Relaxed structures from a DFT study of the Sb vacancy at the Sb core of the 30° Shockley partial in AlSb (F-43m)

They can include metastable forms and reference structures, such as a clean host or a free molecule. Learned potentials proposed many of the starting structures, and made any amorphous part.

The defect in the dipole's cell (Al288Sb287, charge -1), relaxed in r2SCAN:
575
Lattice="23.3494 -21.4254 1.0394 22.1577 21.4254 -0.9375 0 0 17.4789" pbc="T T T"
Sb 13.613 10.247 -0.413
Al 16.153 11.129 -0.269
Al 31.303 11.191 -0.3
Sb 18.73 6.687 -0.228
Sb 26.316 6.678 -0.176
Al 21.259 7.565 -0.182
Al 28.83 7.576 -0.227
Sb 21.231 10.239 -0.189
Sb 28.802 10.253 -0.221
Al 23.757 11.126 -0.176
Sb 16.184 13.812 -0.234
Al 26.282 14.693 -0.154
Al 26.385 4.002 -0.122
Sb 23.762 13.799 -0.13
Al 18.724 14.698 -0.149
Sb 18.795 17.375 -0.052
Sb 26.309 17.361 -0.067
Al 21.337 18.279 -0.018
Al 29.267 -3.12 0.244
Al 14.074 -3.141 0.293
Sb 34.464 -3.909 0.413
Al 34.443 -6.616 0.518
Al 11.636 -6.608 0.636
Sb 9.147 -7.572 0.691
Sb 11.564 -3.923 0.808
Al 6.661 -3.164 0.806
Al 37.026 -3.062 0.915
Sb 6.921 -0.511 1.04
Al 4.435 0.434 1.127
Sb 44.916 -0.466 1.183
Al 42.416 0.448 1.244
Sb 4.664 3.106 1.338
Sb 37.2 -0.4 1.376
Al 7.261 3.883 1.465
Sb 7.271 6.596 1.523
Al 37.58 4.095 1.626
Al 12.346 0.247 1.675
Sb 12.327 2.962 1.723
Sb 37.615 6.76 1.669
Al 9.798 7.523 1.68
Al 12.342 11.162 1.748
Sb 35.074 3.267 1.817
Sb 14.872 6.611 1.836
Al 32.585 7.636 1.818
Al 14.89 3.906 1.897
Sb 30.094 6.687 1.947
Al 17.412 7.527 1.94
Sb 17.413 10.215 1.927
Sb 32.565 10.298 1.854
Sb 20.068 3.112 2.044
Al 30.158 4.009 2.006
Sb 22.526 6.67 2.011
Al 25.048 7.561 2.009
Sb 25.017 10.235 2.005
Al 19.948 11.111 1.992
Al 27.536 11.135 1.971
Sb 19.971 13.792 2.038
Sb 27.531 13.808 2.018
Sb 32.744 -0.449 2.118
Sb 27.653 3.108 2.065
Al 22.592 3.996 2.068
Al 22.501 14.688 2.064
Al 25.089 18.263 2.148
Sb 25.297 -0.463 2.203
Al 20.225 0.444 2.222
Al 27.809 0.434 2.172
Sb 22.559 17.365 2.161
Sb 17.72 -0.454 2.257
Sb 20.412 -18.296 2.404
Al 22.938 -17.4 2.367
Sb 23 -14.722 2.447
Al 22.988 -6.693 2.439
Sb 22.922 -4.019 2.358
Al 17.852 -3.127 2.382
Al 25.445 -3.135 2.367
Al 17.973 -13.798 2.514
Al 25.533 -13.839 2.456
Sb 25.552 -11.159 2.48
Sb 17.974 -11.128 2.54
Al 28.088 -10.281 2.528
Al 20.493 -10.247 2.485
Sb 20.466 -7.575 2.46
Sb 28.075 -7.599 2.492
Sb 15.344 -4.008 2.483
Sb 30.563 -4.015 2.471
Al 33.09 -3.076 2.529
Al 15.407 -6.677 2.554
Al 30.605 -6.695 2.572
Al 35.059 0.725 2.623
Sb 33.167 -11.199 2.676
Al 12.922 -10.237 2.696
Sb 35.715 -7.562 2.734
Sb 12.9 -7.568 2.751
Al 7.886 -6.708 2.89
Al 10.149 -2.6 2.921
Al 38.264 -6.702 2.98
Sb 7.869 -4.045 2.984
Sb 38.325 -4.021 3.075
Al 40.889 -3.142 3.18
Al 8.594 -0.14 3.178
Sb 3.112 -0.483 3.252
Al 0.619 0.448 3.309
Sb 41.159 -0.471 3.41
Al 38.661 0.407 3.513
Sb 8.588 2.749 3.573
Sb 38.805 3.112 3.76
Al 11.048 3.834 3.895
Sb 11.076 6.556 3.877
Al 36.361 7.637 3.875
Al 33.869 4.188 4.013
Sb 33.827 6.828 4.009
Al 13.598 7.519 3.999
Sb 13.607 10.223 3.954
Sb 16.204 3.076 4.128
Sb 18.701 6.649 4.14
Al 28.829 7.57 4.137
Sb 28.792 10.24 4.143
Al 16.143 11.122 4.1
Al 31.302 11.146 4.061
Sb 16.169 13.81 4.138
Sb 13.597 -0.484 4.236
Sb 31.426 3.111 4.178
Al 18.749 3.97 4.201
Al 26.382 3.995 4.244
Sb 26.316 6.669 4.19
Al 21.235 7.54 4.185
Sb 21.217 10.218 4.179
Al 23.744 11.11 4.193
Sb 23.751 13.785 4.24
Al 18.71 14.694 4.225
Al 26.271 14.678 4.22
Al 16.209 0.401 4.308
Al 31.519 0.413 4.326
Sb 23.87 3.103 4.261
Sb 26.293 17.347 4.324
Sb 18.77 17.373 4.33
Sb 21.526 -0.46 4.39
Sb 29.019 -0.463 4.401
Al 24.031 0.432 4.38
Al 21.31 18.277 4.358
Sb 24.185 -18.299 4.545
Al 21.646 -3.131 4.532
Al 19.152 -17.397 4.605
Al 26.733 -17.414 4.555
Sb 26.796 -14.733 4.64
Al 21.736 -13.827 4.638
Sb 24.257 -7.588 4.634
Al 19.201 -6.688 4.646
Sb 19.133 -4.017 4.565
Sb 26.728 -4.032 4.575
Al 14.001 -3.107 4.634
Al 29.253 -3.127 4.62
Sb 19.215 -14.717 4.682
Al 29.345 -13.866 4.708
Sb 29.368 -11.174 4.723
Sb 21.75 -11.148 4.667
Al 24.277 -10.265 4.66
Al 16.713 -10.242 4.735
Sb 16.688 -7.574 4.717
Al 26.788 -6.708 4.661
Sb 14.201 -11.129 4.844
Al 31.903 -10.267 4.835
Sb 31.917 -7.568 4.78
Sb 34.484 -3.908 4.778
Al 11.579 -6.622 4.898
Al 34.45 -6.617 4.883
Sb 11.478 -3.919 4.903
Sb 9.115 -7.617 5.051
Al 6.646 -3.187 5.213
Al 35.118 0.724 5.239
Al 37.068 -3.095 5.264
Sb 6.94 -0.522 5.312
Al 4.44 0.433 5.403
Sb 44.84 -0.466 5.574
Al 42.34 0.448 5.65
Sb 37.435 -0.467 5.725
Sb 4.666 3.102 5.683
Al 7.266 3.875 5.694
Sb 7.272 6.592 5.827
Al 37.605 4.097 5.965
Sb 37.622 6.762 6.039
Al 9.8 7.508 6.025
Sb 35.117 3.242 6.141
Al 12.341 11.158 6.112
Sb 12.389 3.018 6.168
Sb 14.89 6.646 6.217
Al 32.578 7.637 6.222
Sb 32.561 10.294 6.237
Al 14.923 3.958 6.293
Al 30.147 4.01 6.345
Sb 30.087 6.686 6.316
Al 17.427 7.544 6.312
Sb 17.42 10.226 6.294
Al 27.523 11.101 6.342
Sb 20.057 3.101 6.402
Sb 27.643 3.106 6.434
Al 22.584 3.984 6.431
Sb 22.516 6.658 6.375
Al 25.039 7.545 6.374
Sb 25.004 10.217 6.374
Al 19.954 11.115 6.361
Sb 19.974 13.794 6.405
Sb 27.505 13.767 6.393
Al 22.502 14.69 6.432
Sb 17.657 -0.459 6.476
Sb 32.959 -0.391 6.47
Al 20.183 0.429 6.512
Sb 22.55 17.367 6.529
Al 25.07 18.279 6.518
Sb 25.268 -0.469 6.592
Al 12.6 0.368 6.635
Al 27.768 0.432 6.572
Al 22.921 -17.396 6.737
Sb 22.917 -4.022 6.733
Al 17.832 -3.123 6.722
Al 25.438 -3.139 6.739
Sb 20.392 -18.296 6.778
Sb 22.992 -14.718 6.817
Al 25.524 -13.831 6.819
Sb 25.55 -11.151 6.847
Sb 20.463 -7.575 6.835
Al 22.984 -6.695 6.812
Sb 15.329 -4.024 6.79
Sb 30.587 -3.994 6.834
Al 17.977 -13.796 6.881
Sb 17.973 -11.125 6.913
Al 28.088 -10.272 6.892
Al 20.492 -10.248 6.857
Sb 28.083 -7.587 6.859
Al 15.402 -6.693 6.894
Al 30.617 -6.679 6.937
Al 33.12 -3.042 6.885
Sb 33.169 -11.21 7.036
Al 12.921 -10.253 7.028
Sb 12.892 -7.587 7.021
Sb 35.71 -7.564 7.104
Al 7.858 -6.777 7.265
Al 10.362 -3.296 7.257
Al 38.256 -6.7 7.36
Sb 7.849 -4.128 7.367
Sb 38.306 -4.016 7.472
Al 40.867 -3.131 7.565
Sb 3.126 -0.464 7.568
Al 7.969 0.443 7.602
Al 0.634 0.451 7.641
Sb 10.345 -0.676 7.81
Sb 41.067 -0.452 7.834
Al 38.56 0.486 7.974
Sb 8.465 3.076 7.968
Sb 38.785 3.165 8.148
Al 36.357 7.643 8.244
Al 11.057 3.901 8.282
Sb 11.065 6.606 8.258
Sb 13.61 10.242 8.324
Al 33.869 4.065 8.357
Sb 33.852 6.738 8.369
Al 13.6 7.545 8.374
Al 31.291 11.14 8.436
Sb 16.269 3.105 8.504
Sb 31.392 3.137 8.538
Sb 18.726 6.677 8.511
Al 28.821 7.552 8.511
Sb 21.227 10.232 8.55
Sb 28.787 10.222 8.516
Al 16.152 11.127 8.469
Sb 16.181 13.81 8.505
Al 31.607 0.473 8.615
Sb 23.862 3.098 8.629
Al 18.79 4.003 8.573
Al 26.377 3.99 8.614
Sb 26.305 6.663 8.561
Al 21.255 7.557 8.556
Al 23.752 11.118 8.564
Sb 23.751 13.793 8.611
Al 18.721 14.698 8.592
Al 26.27 14.684 8.589
Sb 14.083 -0.5 8.732
Sb 21.452 -0.458 8.737
Sb 29.098 -0.453 8.736
Al 16.541 0.441 8.711
Al 23.973 0.424 8.746
Sb 18.787 17.376 8.692
Sb 26.293 17.357 8.682
Al 21.326 18.282 8.732
Sb 24.188 -18.296 8.903
Al 26.732 -17.404 8.906
Sb 19.107 -4.01 8.922
Sb 26.737 -4.023 8.942
Al 21.624 -3.127 8.896
Al 19.15 -17.389 8.984
Sb 26.795 -14.726 8.997
Al 29.349 -13.882 9.044
Al 21.734 -13.823 9.011
Sb 21.751 -11.145 9.038
Al 24.279 -10.262 9.03
Sb 24.262 -7.584 9.003
Al 19.181 -6.684 9.012
Al 26.793 -6.701 9.027
Al 14.125 -3.172 9.013
Al 29.265 -3.121 8.982
Sb 19.211 -14.709 9.056
Sb 29.369 -11.185 9.078
Al 16.699 -10.241 9.105
Sb 16.663 -7.57 9.083
Sb 31.912 -7.571 9.146
Sb 14.177 -11.108 9.218
Al 31.902 -10.272 9.194
Sb 34.465 -3.909 9.152
Al 11.679 -6.854 9.283
Al 34.444 -6.617 9.253
Sb 11.701 -4.229 9.315
Sb 9.133 -7.636 9.421
Al 6.641 -3.164 9.559
Al 37.027 -3.06 9.654
Sb 6.698 -0.474 9.74
Al 4.255 0.474 9.822
Sb 44.911 -0.463 9.937
Al 42.411 0.448 9.991
Sb 37.206 -0.399 10.119
Sb 4.616 3.134 10.067
Al 7.187 4 10.136
Sb 7.244 6.681 10.228
Al 37.578 4.105 10.372
Sb 37.609 6.774 10.421
Al 9.795 7.543 10.409
Sb 12.447 3.08 10.516
Al 12.344 11.172 10.484
Sb 35.074 3.27 10.561
Sb 14.914 6.684 10.582
Al 32.585 7.628 10.561
Sb 32.567 10.287 10.598
Sb 10.441 -0.653 10.735
Al 14.972 4.006 10.653
Al 30.156 4.005 10.747
Sb 22.528 6.67 10.749
Sb 30.093 6.682 10.689
Al 17.45 7.57 10.683
Al 25.049 7.557 10.748
Sb 17.432 10.248 10.667
Sb 25.016 10.23 10.745
Al 19.966 11.131 10.733
Al 27.534 11.119 10.709
Sb 20.077 3.113 10.78
Sb 27.649 3.105 10.803
Al 22.598 3.996 10.805
Sb 19.982 13.809 10.78
Sb 27.527 13.789 10.753
Al 22.511 14.7 10.808
Sb 25.288 -0.465 10.929
Sb 32.746 -0.448 10.858
Al 12.836 0.449 10.874
Al 20.232 0.443 10.936
Al 27.801 0.431 10.905
Sb 22.568 17.376 10.907
Al 25.096 18.282 10.896
Sb 17.729 -0.451 10.957
Sb 20.407 -18.294 11.143
Al 22.93 -17.394 11.103
Sb 22.912 -4.018 11.093
Al 17.869 -3.123 11.12
Al 25.438 -3.137 11.104
Sb 22.998 -14.718 11.184
Al 25.529 -13.833 11.189
Sb 25.55 -11.155 11.216
Al 20.488 -10.246 11.225
Sb 20.458 -7.571 11.198
Sb 28.075 -7.597 11.226
Al 22.982 -6.693 11.177
Sb 15.37 -4.027 11.216
Sb 30.563 -4.014 11.208
Al 17.971 -13.795 11.256
Sb 17.967 -11.124 11.281
Al 28.087 -10.28 11.253
Al 15.412 -6.698 11.288
Al 30.606 -6.694 11.306
Al 33.089 -3.075 11.267
Sb 33.167 -11.183 11.409
Al 12.929 -10.258 11.449
Al 10.405 -3.251 11.427
Al 35.061 0.727 11.364
Sb 12.909 -7.596 11.504
Sb 35.716 -7.554 11.472
Al 7.88 -6.747 11.618
Al 38.266 -6.698 11.719
Sb 7.894 -4.086 11.69
Sb 38.325 -4.017 11.815
Al 8.183 0.453 11.791
Al 40.888 -3.137 11.925
Sb 3.11 -0.463 12.032
Al 0.614 0.452 12.072
Sb 41.167 -0.467 12.162
Al 38.666 0.41 12.259
Sb 8.513 3.087 12.305
Sb 38.807 3.115 12.501
Al 11.095 3.921 12.641
Sb 11.08 6.625 12.621
Al 36.356 7.658 12.633
Al 13.614 7.559 12.743
Sb 13.615 10.255 12.695
Al 33.869 4.191 12.757
Sb 33.826 6.832 12.756
Al 16.154 11.142 12.841
Al 31.313 11.162 12.802
Sb 16.269 3.123 12.876
Sb 31.425 3.113 12.92
Al 18.799 4.007 12.947
Sb 18.732 6.683 12.882
Sb 26.322 6.675 12.931
Al 21.261 7.566 12.927
Al 28.835 7.578 12.878
Sb 21.238 10.242 12.919
Sb 28.803 10.251 12.884
Al 23.764 11.133 12.934
Sb 16.177 13.826 12.879
Sb 23.875 3.107 13.001
Al 26.386 4 12.983
Sb 23.779 13.809 12.979
Al 18.718 14.705 12.967
Al 26.303 14.706 12.957
Sb 26.367 17.383 13.045
Sb 21.535 -0.456 13.115
Sb 29.013 -0.463 13.138
Al 24.038 0.435 13.111
Al 31.515 0.414 13.065
Al 16.435 0.458 13.116
Sb 18.778 17.382 13.072
Al 21.319 18.284 13.103
Sb 13.928 -0.464 13.156
Sb 24.172 -18.292 13.285
Al 19.155 -17.395 13.348
Al 26.71 -17.394 13.298
Sb 19.133 -4.015 13.312
Sb 26.726 -4.035 13.313
Al 21.647 -3.128 13.274
Sb 19.217 -14.713 13.423
Sb 26.787 -14.717 13.381
Al 21.739 -13.826 13.381
Al 29.327 -13.831 13.443
Sb 21.751 -11.146 13.406
Al 24.28 -10.265 13.401
Sb 24.256 -7.587 13.372
Al 19.197 -6.687 13.389
Al 26.789 -6.713 13.4
Al 14.094 -3.131 13.392
Al 29.25 -3.127 13.358
Sb 29.363 -11.148 13.46
Al 16.71 -10.24 13.481
Sb 16.683 -7.574 13.465
Sb 31.917 -7.557 13.517
Sb 34.483 -3.904 13.517
Sb 14.189 -11.102 13.624
Al 31.902 -10.253 13.57
Al 34.451 -6.611 13.622
Al 11.622 -6.624 13.676
Sb 11.579 -3.925 13.726
Sb 9.141 -7.597 13.788
Al 6.74 -3.143 13.928
Al 37.067 -3.093 14.004
Al 35.116 0.724 13.98
Sb 7.059 -0.471 14.065
Al 4.516 0.439 14.165
Sb 44.862 -0.461 14.345
Al 42.355 0.449 14.404
Sb 4.651 3.12 14.421
Sb 37.432 -0.466 14.465
Al 7.201 4 14.483
Sb 7.256 6.681 14.585
Al 37.606 4.098 14.706
Sb 37.625 6.762 14.782
Al 9.799 7.554 14.771
Sb 12.425 3.082 14.891
Sb 35.117 3.242 14.882
Al 12.346 11.175 14.856
Al 14.956 4.001 15.023
Sb 14.912 6.682 14.955
Al 32.581 7.656 14.966
Sb 17.433 10.248 15.034
Sb 32.564 10.318 14.986
Al 30.149 4.019 15.086
Sb 22.534 6.677 15.119
Sb 30.091 6.697 15.059
Al 17.447 7.57 15.051
Al 25.056 7.566 15.115
Sb 25.026 10.241 15.115
Al 19.968 11.131 15.1
Al 27.545 11.138 15.081
Sb 19.99 13.808 15.143
Sb 27.548 13.811 15.13
Sb 32.955 -0.39 15.209
Sb 20.084 3.117 15.152
Sb 27.645 3.111 15.176
Al 22.604 4.002 15.176
Al 22.52 14.703 15.17
Al 25.114 18.29 15.243
Sb 17.775 -0.453 15.274
Sb 25.267 -0.466 15.332
Al 20.269 0.446 15.278
Al 27.767 0.435 15.312
Sb 22.584 17.38 15.26
Al 12.712 0.445 15.357
Sb 20.398 -18.293 15.521
Al 22.927 -17.397 15.488
Sb 22.919 -4.019 15.474
Al 17.853 -3.123 15.487
Al 25.441 -3.137 15.479
Sb 22.997 -14.718 15.561
Al 17.98 -13.793 15.623
Al 25.529 -13.831 15.573
Sb 25.553 -11.151 15.592
Al 28.092 -10.276 15.646
Al 20.494 -10.247 15.598
Sb 20.464 -7.574 15.576
Sb 28.084 -7.59 15.604
Al 22.986 -6.693 15.553
Sb 15.348 -4.028 15.581
Sb 30.586 -3.993 15.574
Al 33.118 -3.042 15.625
Sb 17.975 -11.123 15.656
Al 15.407 -6.69 15.652
Al 30.617 -6.678 15.679
Sb 33.169 -11.175 15.777
Al 12.909 -10.183 15.813
Sb 35.713 -7.552 15.846
Sb 12.871 -7.496 15.863
Al 7.904 -6.706 15.996
Al 38.26 -6.694 16.101
Sb 7.943 -4.045 16.094
Al 10.436 -3.068 16.065
Sb 38.308 -4.011 16.213
Al 40.87 -3.13 16.305
Sb 3.225 -0.459 16.346
Al 0.704 0.445 16.4
Al 8.192 0.449 16.379
Sb 41.065 -0.452 16.575
Sb 10.63 -0.473 16.748
Al 38.558 0.483 16.712
Sb 8.463 3.112 16.679
Sb 38.789 3.16 16.885
Al 11.038 3.938 16.991
Sb 11.066 6.635 16.986
Al 36.357 7.647 16.983
Al 33.868 4.069 17.096
Sb 33.853 6.742 17.108
Al 13.601 7.55 17.111
Sb 16.276 3.117 17.239
Sb 31.392 3.14 17.277
Al 18.796 4.016 17.316
Sb 14.196 -0.489 17.42
Al 31.605 0.475 17.355
Sb 23.871 3.106 17.375
Sb 21.481 -0.453 17.513
Sb 29.096 -0.452 17.476
Al 23.994 0.431 17.501
Al 16.624 0.471 17.48
Al 21.637 -3.125 17.645
Sb 24.204 -18.299 17.652
Al 19.153 -17.39 17.725
Al 26.75 -17.416 17.67
Sb 24.265 -7.584 17.743
Sb 19.123 -4.012 17.68
Sb 26.739 -4.023 17.682
Sb 19.216 -14.711 17.795
Sb 26.804 -14.736 17.751
Al 29.357 -13.889 17.838
Al 21.738 -13.824 17.753
Sb 29.372 -11.19 17.842
Sb 21.756 -11.146 17.777
Al 24.282 -10.261 17.773
Al 16.703 -10.238 17.85
Sb 16.669 -7.567 17.836
Al 19.187 -6.686 17.758
Al 26.795 -6.701 17.771
Al 31.902 -10.268 17.946
Sb 31.911 -7.569 17.891
Sb 14.18 -11.103 17.962
